MACE-MPA-0 (machine-learned potential) run on monoclinic AlPt6Y2 (space group C2/m) finished: formation energy per atom = -1.08 eV/atom
PBEsol+U run on tetragonal Cl5Rb2SeV (space group I4mm) (remark: doubtful) finished: conduction-band effective mass = 3.32 m0
r²SCAN run on NiAs-type IrSn, +1.5% biaxial strain in the (11-20) plane finished: DOS near EF (about ±0.2 eV) = 0.370 states/eV per atom, Fermi velocity averaged over the Fermi surface = 8.247 10⁵ m/s, strain energy per atom = 6.426 meV/atom, ⟨σ∥⟩ (tension positive) = 3.329 GPa
GGA-PBEsol run on BeZnSeTe (space group Pmm2), -3% biaxial strain in the (010) plane (remark: without LO-TO splitting) finished: highest-frequency Γ mode without LO–TO splitting = 503 1/cm
r2SCAN+rVV10 run on stannite-type CuInMn2Se4, +0.5% uniaxial strain along [110] finished: directionally averaged hole effective mass (harmonic mean) = 0.733 m0, largest local spin magnetic moment μ_spin = 4.332 Bohr magnetons, strain energy per atom = 0.098 meV/atom, axial stress under uniaxial loading (tensile positive) = 0.257 GPa
GLLB-SC run on monoclinic Al7As6GaP2 (space group Pm), -1% biaxial strain in the (100) plane finished: directionally averaged hole effective mass (harmonic mean) = 0.311 m0
r²SCAN run on TlGaF6 (space group R-3), +3% biaxial strain in the (0001) plane, other dimensions held finished: calculated direct band gap = 3.579 eV
r²SCAN run on orthorhombic Hf3Pd4Si4 (space group Immm) (remark: doubtful: the average over energy may be far from the value at the Fermi level itself, and can even change the other way) finished: DOS near EF (about ±0.4 eV) = 0.300 states/eV per atom